DFT results

Calculations on Na4O4V in P-1, no. 2 with DFT-r2SCAN yield a formation enthalpy of -2.07 eV/atom.
With DFT-r2SCAN, we obtain for CuHf4Si4 in C2/m, no. 12 a formation enthalpy of -0.79 eV/atom.